DFT results

Task: estimate the r²SCAN+rVV10 result for Na2PaUSe4 in P2/m.
Answer: N(E_F) with SOC 0.40 per eV per atom

Task: estimate the DFT-r2SCAN result for orthorhombic LaUPu2O8 in #47.
Answer: N(E_F) with SOC 0.37 per eV per atom

Q: What does DFT-r2SCAN give for orthorhombic ScHfIn2 in #65?
A: The N(E_F) with SOC is 0.51 per eV per atom.

Q: What does DFT-r2SCAN give for tetragonal Co4Ir3 in #139?
A: The N(E_F) with SOC is 0.97 per eV per atom and the atomisation energy per atom including spin-orbit effects is 5.33 eV per atom.

Q: What does DFT-r2SCAN give for hexagonal TiRhSn in #194?
A: The N(E_F) with SOC is 0.49 per eV per atom.

Task: estimate the DFT-r2SCAN result for orthorhombic Sc2Pt4GeSi in #38.
Answer: N(E_F) with SOC 0.27 per eV per atom

Task: estimate the DFT-r2SCAN result for tetragonal HfFeCoSi2 in #119.
Answer: N(E_F) with SOC 0.47 per eV per atom and atomisation energy per atom including spin-orbit effects 5.49 eV per atom

Q: What does DFT-r2SCAN give for orthorhombic CaIrAl2 in #63?
A: The N(E_F) with SOC is 0.43 per eV per atom and the atomisation energy per atom including spin-orbit effects is 4.67 eV per atom.

Task: estimate the DFT-r2SCAN result for tetragonal SrAu6Zn in #123.
Answer: N(E_F) with SOC 0.40 per eV per atom

Q: What does DFT-r2SCAN give for monoclinic K3Na2TeO6 in #12?
A: The N(E_F) with SOC is 0.81 per eV per atom.

Q: What does DFT-r2SCAN give for monoclinic YAu8Ga2 in #12?
A: The N(E_F) with SOC is 0.27 per eV per atom.

Q: What does DFT-r2SCAN give for monoclinic ZrRh2Pt8 in #12?
A: The N(E_F) with SOC is 1.13 per eV per atom and the atomisation energy per atom including spin-orbit effects is 5.59 eV per atom.